HSE run on Sr₃WN₄ in P-42₁c finished: computed band gap = 3.2 eV
GGA-PBEsol run on InTiS₂ in R-3m finished: resistivity at 300 K of a square wire 8 nm wide = 47.6 μΩ cm
PBEsol, Reuss's bound at 300 K run on CaCu2Si2 in I4/mmm finished: Reuss bulk modulus at 300 K by PBEsol = 96 GPa [experiment: bulk modulus = 93 GPa]
r2SCAN+D4 run on Nb2O2IBr3 in P1 finished: net moment = 0.0 μB per atom
r2SCAN, for the best-conducting or the mean polarisation run on Laves phase Mg₂Cu₃Si (remark: above a zero of ε1 at 1.25 eV that is too damped to count) finished: energy of the lowest plasmon for the best-conducting or the mean polarisation = 16.07 eV
HSE run on lithium zinc germanate in I-4m2 finished: computed band gap = 3.8 eV
r²SCAN run on InGa₂Se₃ in Cm finished: net moment = 0.0 μB per atom
GGA-PBE run on Tl₂PtTiS₄ in I4/mcm finished: volume = 25 Å³ per atom
r²SCAN run on ThBiSb in I4/mmm finished: energy of formation = -0.8 eV per atom
r2SCAN+rVV10 run on V₄SiSb₂ in I4/mcm finished: largest atomic moment = 1.42 μB, magnetisation = 0.00 T, size of the spin polarisation at Fermi level = 0.0 %, lead of parallel spins over the best other order = -75 meV per magnetic atom
evGW0 run on Ba₃PbS₄ in I4/mmm finished: computed band gap = 3.0 eV
RPBE run on Li₂PbSn₂ in Cmmm, compare: mixture finished: volume in RPBE = 24.19 Å³ per atom, formation energy in RPBE = -0.184 eV per atom
the Bethe-Salpeter equation (on r2SCAN's bands) run on CsHF2 in Pmn21, gap: G0W0 finished: binding energy of the lowest singlet exciton by the Bethe-Salpeter equation = 1.762 eV, height of the first bright exciton above the lowest singlet = 80 meV, total oscillator strength of the first bright exciton = 0.19 per nm³, height of the lowest singlet exciton above the lowest triplet = 160.0 meV
HSE run on LaPS in Pnma finished: computed least direct gap = 1.30 eV
r²SCAN run on ThPtP in P-6m2 finished: energy of formation = -1.5 eV per atom
a calculation of effective masses (r2SCAN on HSE06's structure, without spin-orbit coupling) run on In₂O₂(CO₃) in Pnma finished: hole mass in the lightest direction = 2.06 mₑ, hole mass in the heaviest direction = 9.63 mₑ, holes' distance to the next band at their edge = 0.10 eV, least vertical distance from the electrons' band to the next, near its edge, in r2SCAN = 0.80 eV, holes' least distance to the next band, among the states near their edge = 0.00 eV, distance from the electrons' edge to the other spin's = 0.00 eV
the Bethe-Salpeter equation (on r2SCAN's bands) run on PbPdF6 in R-3m finished: binding energy of the lowest singlet exciton by the Bethe-Salpeter equation = 2.526 eV, height of the first bright exciton above the lowest singlet = 1869 meV, total oscillator strength of the first bright exciton = 0.43 per nm³, height of the lowest singlet exciton above the lowest triplet = 496.5 meV
r²SCAN run on Li₂GeWN₄ in Pmn2₁, temperature: 300 finished: share of the heat-carrying phonons' scattering that is by four-phonon collisions at 300 K by the Boltzmann equation in r2SCAN = 3 %, free path beyond which half of the heat is carried at 300 K by the Boltzmann equation in r2SCAN = 95.4 nm
r²SCAN run on ScCN₂H(CN₂) in Cm finished: energy of formation = -0.6 eV per atom
r²SCAN run on Na3H(OH)2 in Cm finished: volume = 11 Å³ per atom
HSE run on RbMgBO₃ in P2₁3 finished: computed least direct gap = 6.43 eV
r²SCAN run on Y₂Cu₆Zn₁₁ in R-3m finished: net moment = 0.0 μB per atom
r2SCAN+rVV10 run on Bi₂Sb₂Te₃ in R-3m finished: density = 7.37 g/cm³, energy above competing phases = 14 meV/atom, cohesive energy = 2.78 eV/atom, states at Fermi level = 0.02 per eV per atom
r²SCAN run on Ni₅AlSe in P4/mmm finished: volume = 12 Å³ per atom
GGA-PBE run on ReAl₆ in Cmcm finished: density = 5.04 g/cm³, energy above competing phases = 7 meV/atom, cohesive energy = 4.26 eV/atom, states at Fermi level = 0.21 per eV per atom [experiment: density = 5.1 g/cm³ (X-ray)]
HSE06, on the structure from r2SCAN run on barium chlorite in Imm2 finished: electronic permittivity in HSE06 = 2.64
r²SCAN run on ZrGa in I4₁/amd finished: density = 5.72 g/cm³, energy above competing phases = 782 meV/atom, cohesive energy = 4.21 eV/atom, states at Fermi level = 0.41 per eV per atom
r²SCAN run on Cs₃GaWO₆ in P2/m finished: energy of formation = -2.2 eV per atom
r2SCAN+rVV10 run on TiGe₂O₆ in P-31m finished: density = 5.61 g/cm³, cohesive energy = 5.68 eV/atom
GGA-PBEsol run on SrTl₂In₂ in I4/mmm finished: net moment = 0.0 μB per atom
GGA-PBEsol run on LaCuGa₄Ge₂ in P4/mmm finished: density = 6.95 g/cm³, states at Fermi level = 0.36 per eV per atom
r²SCAN run on Rb₂AgRhI₆ in P-3m1 finished: electronic permittivity = 4.75